1. FeWNb14 (space group #123), V_Nb (q = 0) center (site 5 of 5), supercell of 32 atoms: HSE06 electronic DOS in a window of about ±0.4 eV centered on the Fermi energy 0.873 states/eV per atom, spin polarisation near the Fermi level -2.02 %, total magnetic moment per cell 1.661 μB, maximum site-projected spin moment 3.077 μB
2. NbHf2B6 (space group #191): r²SCAN electronic DOS in a window of about ±0.4 eV centered on the Fermi energy 0.207 states/eV per atom, isotropic shear modulus μ (Hill approximation) 233.3 GPa, isotropic Young's modulus in the Voigt–Reuss–Hill (VRH) scheme 544.6 GPa, elastic tensor component C11 612.1 GPa, elastic tensor component C12 84.05 GPa, elastic tensor component C13 158.2 GPa
3. CuAgK2F6 (space group #139), He_i (q = 0) center, supercell of 30 atoms: PBEsol electronic DOS in a window of about ±0.4 eV centered on the Fermi energy 0.306 states/eV per atom
4. Ag9Al2Sn (space group P4/mmm), neutral Ag vacancy (site 2 of 4), 24-atom cell: PBEsol electronic DOS in a window of about ±0.4 eV centered on the Fermi energy 0.315 states/eV per atom
5. CrPd14Ga (space group P4/mmm), neutral Pd vacancy (site 2 of 5), 32-atom cell: r2SCAN+rVV10 electronic DOS in a window of about ±0.4 eV centered on the Fermi energy 1.178 states/eV per atom, spin polarisation near the Fermi level 20.92 %, maximum site-projected spin moment 3.418 μB
6. PdNbGe (space group #62): PBEsol electronic DOS in a window of about ±0.4 eV centered on the Fermi energy 0.597 states/eV per atom
7. W2NbZrN4 (space group #187): r2SCAN-L electronic DOS in a window of about ±0.4 eV centered on the Fermi energy 0.272 states/eV per atom
8. Nb2Mo2S7Se (space group P3m1), As substituting for S (site 1 of 7), 1 in 21: HSE06+D3(BJ) electronic DOS in a window of about ±0.4 eV centered on the Fermi energy 0.284 states/eV per atom